Calculated properties

The (010) facet of RhTi$_{7}$ in Immm (11.2 Å thick layer) was studied in DFT-HSE06, where its work function φ equals 4.52 eV.
The (101) facet of CaBa in P4/nmm (8.3 Å thick layer) was studied in HISS, where its work function φ equals 2.57 eV.
The (010) facet of Al$_{2}$GaRu$_{3}$ in Cmmm (19.0 Å thick layer) was studied in DFT-PBEsol, where its work function φ equals 4.85 eV.
Within DFT-r2SCAN, the (001) surface of FeCo6Ni5 in Immm (10.3 Å film) is found to have a work function φ of 4.59 eV.
Within DFT-HSE06, the (100) facet of MoHfN$_{2}$ in Pnma (5.4 Å thick layer) is found to have a work function φ of 4.65 eV.
The (100) surface of ScGeO in P4/nmm (9.2 Å film) was studied in DFT-r2SCAN, where its work function φ equals 3.61 eV.
The (11$\bar{2}$0) facet of Mg$_{2}$SeTe in R$\bar{3}$m (6.0 Å thick layer) was studied in PBEsol+D4, where its work function φ equals 4.49 eV.
Within HISS, the (11$\bar{2}$0) facet of Al$_{2}$NiPtTi$_{2}$ in P$\bar{6}$m2 (8.7 Å thick layer) is found to have a work function φ of 4.80 eV.
Within DFT-PBEsol, the (11$\bar{2}$0) facet of Zr$_{3}$Mg in R$\bar{3}$m (12.7 Å thick layer) is found to have a work function φ of 3.41 eV.
Within DFT-HSE06, a (10$\bar{1}$0)-oriented film of GaCo$_{3}$Mg$_{2}$ (film thickness ~8 Å, plane indexed on the ordered lattice, Ru replacing the outermost Co atoms) (remark: doubtful) is found to have a work function φ of 3.78 eV.
Within DFT-PBEsol, the (10$\bar{1}$1) facet of Bi$_{4}$Rh$_{2}$Mg in R$\bar{3}$m (7.7 Å thick layer) is found to have a work function φ of 4.18 eV.
The (110) surface of PtAu3 in P4/mmm (6.1 Å film) was studied in DFT-r2SCAN, where its work function φ equals 5.41 eV.
Within optB88-vdW, the (001) surface of Sr3Au2Sn2 in C2/m (15.1 Å film) is found to have a work function φ of 3.35 eV.
Within optB86b-vdW, a freestanding sheet of Ga$_{2}$Mn$_{2}$Se$_{5}$ (remark: not the ground state) is found to have a work function φ of 4.24 eV.
The (10$\bar{1}$0) facet of GaCoY in P$\bar{6}$2m (17.9 Å thick layer) was studied in DFT-r2SCAN, where its work function φ equals 3.03 eV.
Within DFT-HSE06, the (010) facet of Ni$_{3}$K$_{2}$Se$_{4}$ in Fddd (7.8 Å thick layer) is found to have a work function φ of 4.50 eV.